Calculated properties

formula	system	theory	Ti z-coordinate relative to the top atoms of the clean slab (positive towards vacuum) [Å]	distance of Ti from the ideal lattice position [Å]	r(Ti–nearest Si) [Å]	r(Ti–nearest Ni) [Å]	QTAIM charge of Ti [e]	Δr_max (host atoms) [Å]
Ti in place of one Ni atom 3.3 Å below the Ni/Si-terminated NiSi(010) surface	axes b < a < c	rev-vdW-DF2	-3.19	0.28	2.44	2.59	1.10	0.36